| Formula | Symmetry | Theory | Energy of formation [eV/atom] |
|---|---|---|---|
| CdMg3Se4 | I-42m | MS-PBEl | -1.13 |
| FeCoPd4Ni10 | No. 12 | DFT (PBEsol) | 0.06 |
| C11H24Cl6Tl2Te2 | No. 2 | r²SCAN+D3(BJ) | -0.31 |
| Ga6BN2As5 | No. 8 | PET-OMat-S (machine-learned potential) | -0.14 |